First-principles data

Task: estimate the r2SCAN result for the Ni2PtSi4(11-20) surface [R-3m, no. 166] (thickness t = 9.2 Å).
Answer: mean distance to the nearest neighbour 2.284 Å, distance between the film's outermost nuclei 7.319 Å and shortest distance between two atoms 2.206 Å

Q: What does PBEsol give for the (010) surface of WAlO4 [P21/c] (9.0 Å film)?
A: The surface energy is 1.15 J/m2.

Task: estimate the r2SCAN result for the Mn3Ta2Si(10-10) surface [P6_3/mmc, no. 194] (thickness t = 4.2 Å) (remark: doubtful).
Answer: surface energy 2.94 J/m2

Task: estimate the r2SCAN result for neutral antisite Pd on the Se sublattice (Pd_Se) in padmaite (BiPdSe) (24-atom supercell, referenced to the pure elements).
Answer: formation energy 1.40 eV

Task: estimate the vdW-DF result for a Bi-on-Po substitution (Bi_Po) in polonium dioxide [Fm-3m, no. 225] (on 1 of 16 sublattice sites) (remark: doubtful: the moment doesn't fit the electron count, so bands are partly filled on this k-mesh).
Answer: net spin moment of the cell 0.566 μB and largest spin moment on one atom 0.060 μB

Task: estimate the r2SCAN result for a neutral Ga monovacancy (V_Ga) (site 3 of 3) in Ga3In3As2Sb4 [P3m1, no. 156] (36-atom supercell, referenced to the pure elements) (remark: doubtful).
Answer: formation energy 2.53 eV

Task: estimate the HSE12 result for the PbMgF6(11-20) surface [R-3, no. 148] (thickness t = 13.3 Å).
Answer: computed smallest direct gap 5.268 eV

Task: estimate the LDA result for SnIrSe [P2_1/c, no. 14].
Answer: mean electron effective mass 2.26 m_e